Simulation summary

According to DFT-r2SCAN, Gd2Au2GaAs [P-6m2] (remark: doubtful: it includes the strain energy of another functional's geometry) has a formation energy of -0.88 eV per atom.
At the HSE06@PBE level, Sn2CO6 [C222] shows a calculated smallest valence-to-conduction band gap at the same k-point of 3.370 eV.
According to SevenNet-l3i5 (machine-learned potential), CsVBr3 [No. 194] (biaxially strained by +3% in the (10-10) plane) (remark: not the ground state) has a wavenumber of the lowest-lying optical phonon at the Brillouin zone centre (negative if imaginary) of 18.82 cm⁻¹.
According to DFT-PBEsol, TaW2 [No. 69] (-2.4% uniaxial deformation along [001]) has an a of 3.204 Å, a unit-cell edge length b of 4.584 Å, a unit-cell parameter c of 13.17 Å, a mass density of 18.84 g cm⁻³, a mean NN distance of 2.694 Å and a shortest W–X distance (X in the first shell) of 2.671 Å.
According to MACE-MPA-0 (machine-learned potential), TaNbCN [No. 123] (biaxially strained by +1.2% in the (001) plane) has a volume of 11.2 A^3/atom.
According to DFT-PBEsol, Mn2NiAgSb2 [No. 160] (in the Mn2NiCuSb2 lattice) has a mean NN distance of 2.474 Å and an Ag-site bond length averaged over the 8 nearest neighbours of 2.627 Å.
At the PBE+D3(BJ) level, TaMoS4 [No. 187] (biaxially strained by +1.2% in the (0001) plane) shows a volume of 18.4 A^3/atom.
According to DFT-PBEsol, 4H-SiC [P63mc] (-0.8% biaxial strain in the (11-20) plane) has an a of 3.067 Å, a unit-cell parameter c of 10.01 Å, a mass density of 3.246 g cm⁻³, a mean NN distance of 1.877 Å, a shortest Si–X distance (X in the first shell) of 1.876 Å and a maximum distance from Si to its first-shell neighbors of 1.886 Å. Measurements on unstrained SiC (4H, P63mc) find a = 3.079, c = 10.073 Å and a density of 3.16 g/cm³.
At the PET-MAD-S 1.6+D3(BJ) (machine-learned potential) level, Al8Te4Se3S [P3m1] (-3.6% biaxial strain in the (0001) plane) shows a strain energy of 23.69 meV/atom and an average in-plane stress (σxx + σyy)/2 (tensile > 0) of -4.080 GPa.
At the DFT-PBE level, Zr2TiSiO8 [No. 119] shows a static εr of 18.6.
According to DFT (LDA), Tl2Na2PBr [No. 99] has a formation energy of -0.53 eV per atom.
According to SevenNet-0 (machine-learned potential), SnGe3Si2N8 [No. 6] (+1.6% uniaxial deformation along [010]) has a strain energy of 2.923 meV/atom and a uniaxial stress (+ tensile, − compressive) of 4.633 GPa.
At the DFT (LDA) level, Hf2ZrC2N [No. 156] (+2.4% equibiaxial strain in (0001), other strain components zero) shows a DOS within ~0.2 eV of EF of 0.180 states/eV per atom.
According to DFT (LDA), Hf2AuAl3 [No. 166] (biaxially strained by -1.2% in the (11-20) plane) has an a of 5.205 Å, a unit-cell parameter c of 12.43 Å, a mass density of 10.74 g cm⁻³, a mean NN distance of 2.712 Å, a shortest Hf–X distance (X in the first shell) of 3.012 Å and a maximum distance from Hf to its first-shell neighbors of 3.225 Å.
At the PBE+D3(BJ) level, Cu2ZnCl6 [No. 12] shows a magnetic moment of 0.22 Bohr magnetons per atom.
According to PET-OMAD-S (machine-learned potential), SbGaPAs [No. 160] has a formation energy of 0.05 eV per atom.